Simulation summary

According to GGA-PBEsol, tetragonal RuGeSi [P4/nmm] has a lowest optical phonon at the zone centre (negative if imaginary) of 117.3 cm⁻¹.

According to GGA-PBEsol, rhombohedral Cs3GaF6 [R-3] has a lowest optical phonon at the zone centre (negative if imaginary) of 37.46 cm⁻¹.

At the MACE-MPA-0 (machine-learned potential) level, tetragonal Hf5MnRh4 [P4/mmm] shows a lowest optical phonon at the zone centre (negative if imaginary) of 40.30 cm⁻¹.

According to GGA-PBEsol, Hf5NbRu4 [P4/mmm] has a lowest optical phonon at the zone centre (negative if imaginary) of 49.23 cm⁻¹.

At the PET-MAD-S 1.6 (machine-learned potential) level, monoclinic Cd2ZnTe3 [C2] shows a lowest optical phonon at the zone centre (negative if imaginary) of 39.37 cm⁻¹.

At the SevenNet-0 (machine-learned potential) level, trigonal CdZn2STe2 [P3m1] shows a lowest optical phonon at the zone centre (negative if imaginary) of 34.26 cm⁻¹.

According to PET-OMAD-S (machine-learned potential), tetragonal Hf4RuZn3 [P4/mmm] has a lowest optical phonon at the zone centre (negative if imaginary) of 56.85 cm⁻¹.

At the GGA-PBEsol level, monoclinic RhNbO4 [P2/c] shows a lowest optical phonon at the zone centre (negative if imaginary) of 119.8 cm⁻¹.